Calculations on BN (space group F-43m, No. 216) with PET-OMat-S (machine-learned potential) yield a formation energy of -1.27 eV per atom. Experimentally, it has a formation enthalpy of -266.1 kJ/mol (cubic (c-BN), 298 K).

Calculations on Y2Hf2O7 (space group C2/m, No. 12) with AM05 yield a formation energy of -3.57 eV per atom.

With PBE, we obtain for Hf2Nb3 (space group Fmmm, No. 69) a formation energy of 0.10 eV per atom.

With PET-OMAD-S (machine-learned potential), we obtain for a neutral Ge vacancy in Si4Ge3C (space group P-43m, No. 215) (32-atom host supercell, chemical potentials taken from the elemental phases) a formation energy of 1.81 eV.